Q: What does LAK on r²SCAN geometries give for an O atom (bonded to 3 Ga; to 2 Ga without the defect; 2.74 Å from the defect) at an O vacancy holding one H (charge -1; as H on metal; the missing O was bonded to 1 In and 2 Ga; nearest metals Ga at 1.7 Å, Ga at 1.8 Å, In at 2.5 Å, Ga at 3.4 Å and Zn at 3.4 Å) in amorphous InGaZnO4 quenched at 270 K/ps (remark: such values missed their lab check; a learned potential made the glass; metals trap two of the electrons, and in HSE06 such forms are almost never as stable as charge +1; includes a lasting rearrangement of the glass)?
A: The ¹⁷O quadrupole coupling constant (C_Q) is 5.55 MHz.

Task: estimate the HSE06 on r²SCAN geometries result for an O atom (bonded to 4 In; 3.44 Å from the defect) at an O vacancy holding two H (charge 0; as two H on metals; the missing O was bonded to 3 In and 1 Ga; nearest metals In at 2.2 Å, In at 2.2 Å, In at 2.2 Å, Ga at 2.3 Å and In at 3.1 Å) in amorphous In-Ga-Zn oxide (In:Ga:Zn = 4:1:1) (remark: such values missed their lab check; a learned potential made the glass).
Answer: ¹⁷O quadrupole coupling constant (C_Q) 2.69 MHz

Q: What does LAK on r²SCAN geometries give for an O atom (bonded to 3 In and 1 Zn; 3.38 Å from the defect) at an O vacancy holding two H (charge +2; as one H on metal and a hydroxyl; the missing O was bonded to 1 In and 3 Zn; nearest metals Zn at 1.8 Å, In at 2.0 Å, Zn at 2.4 Å, Zn at 2.4 Å and In at 3.6 Å) in amorphous mixed oxide of indium, gallium and zinc in the atomic proportions 5:1:6 (remark: such values missed their lab check; a learned potential made the glass; includes a lasting rearrangement of the glass)?
A: The ¹⁷O quadrupole coupling constant (C_Q) is 2.50 MHz.